[r2SCAN+D3(BJ)] nevskite (BiSe) [P-3m1]: lattice parameter along the a axis = 4.210 Å, unit-cell parameter c = 23.42 Å [measured: a = 5.99 Å (298 K)]
[PBE] AgInTe2 [R3m]: lattice parameter along the a axis = 4.662 Å, unit-cell parameter c = 22.46 Å
[LDA] GaIn2P2As [P3m1], Pb substituting for Ga (PbGa), 1 in every 4 substituted: lattice parameter along the a axis = 4.127 Å, unit-cell parameter c = 10.03 Å, average bond length at the dopant site (4 nearest neighbors) = 2.699 Å, ΔV/V (per-atom volumes) = 3.610 %
[rev-vdW-DF2] ZrTi2S6 [P-3m1]: lattice parameter along the a axis = 3.489 Å, unit-cell parameter c = 17.06 Å